First-principles data

Within r2SCAN+rVV10, Al substituting for Ti in ilmenite NiTiO3 [R-3] (1 in 8) (remark: not the ground state) is found to have a substitution energy of 2.42 eV. Re substituting for Mo in V2MoAl [P42/mmc] (1 in 8) was studied in r2SCAN+rVV10, where its substitution energy equals -0.65 eV. Pt-site Ga (Ga_Pt) in PtAg3 [P-6m2, #187] (1 of 9 replaced) was studied in r2SCAN, where its substitution energy equals -0.35 eV. Ga-site Ni (Ni_Ga) (site 1 of 3) in Ga7Te10 [R32, #155] (1 of 14 replaced) was studied in PBEsol, where its substitution energy equals 1.47 eV. Within r2SCAN, In-site Cd (Cd_In) (site 3 of 6) in In6AsSb5 [P1, #1] (1 of 18 replaced) (remark: doubtful) is found to have a substitution energy of 0.61 eV. Within HSE06, Sc-site In (In_Sc) in Sc2Zr3N4 [P-3m1, #164] (1 of 8 replaced) is found to have a substitution energy of 5.82 eV. Within SevenNet-l3i5 (machine-learned potential), N-site S (S_N) in Ti3InN [R-3m, #166] (1 of 7 replaced) is found to have a substitution energy of 1.36 eV. Ru-site Pb (Pb_Ru) in Ca2Ru2O7 [I4_1/amd, #141] (1 of 8 replaced) was studied in vdW-DF2 (remark: doubtful: it includes the strain energy of another functional's geometry), where its substitution energy equals 2.40 eV. N-site S (S_N) (site 2 of 4) in ordered Y3Sc0.5Ga0.5N4 [R-3m, #166] (1 of 24 replaced) was studied in PET-OMat-S (machine-learned potential), where its substitution energy equals 0.11 eV. Within rVV10, Bi substituting for Se (site 2 of 3) in HfSe3 [P21/m] (1 in 24) (remark: doubtful) is found to have a substitution energy of 0.99 eV. Within HSE06, La-site Ca (Ca_La) in La2AgF8 [C2/m, #12] (1 of 6 replaced) is found to have a substitution energy of 4.59 eV. Zn-site Hg (Hg_Zn) in hexagonal ZnTe [P6_3mc, #186] (1 of 18 replaced) was studied in PET-OMAD-S (machine-learned potential), where its substitution energy equals 0.62 eV.